Simulation summary

Within vdW-DF3-opt2, a (112̄0)-cut slab of Hf₃TiP₄ (film thickness ~7 Å) is found to have an electronic DOS in a window of about ±0.2 eV centered on the Fermi energy of 0.612 states/eV per atom.
Within WC, a (100)-oriented Zr₆MoRh surface [I4/mmm, no. 139] (11.6 Å thick) is found to have an electronic DOS in a window of about ±0.2 eV centered on the Fermi energy of 1.156 states/eV per atom.
a (112̄0)-oriented SrAl₂H₂ surface [P3̄m1, no. 164] (9.0 Å thick) was studied in GGA-PBEsol, where its electronic DOS in a window of about ±0.2 eV centered on the Fermi energy equals 0.386 states/eV per atom.
Within r²SCAN, a (101̄0)-cut slab of TiCr₂ (thickness of about 8 Å, with substitution of the outermost Cr by Fe) (remark: doubtful) is found to have an electronic DOS in a window of about ±0.2 eV centered on the Fermi energy of 1.058 states/eV per atom, a spin polarization near the Fermi level of -4.22 % and a largest on-site spin moment of 2.515 μB.
Within GGA-PBEsol, FeCo₅ [P4/mmm, no. 123] is found to have an electronic DOS in a window of about ±0.2 eV centered on the Fermi energy of 1.063 states/eV per atom, a spin polarization near the Fermi level of -63.67 % and a largest on-site spin moment of 2.459 μB.
Within TASK, a (112̄0)-oriented AlNbCN surface [P3m1, no. 156] (9.7 Å thick) is found to have an electronic DOS in a window of about ±0.2 eV centered on the Fermi energy of 0.210 states/eV per atom.
Within LDA, Mg₅Zn [P4/mmm, no. 123] is found to have an electronic DOS in a window of about ±0.2 eV centered on the Fermi energy of 0.423 states/eV per atom.
The (10-10) surface of Ni5Si [P-62m] (11.0 Å film) was studied in r2SCAN+rVV10, where its electronic DOS in a window of about ±0.2 eV centered on the Fermi energy equals 1.569 states/eV per atom.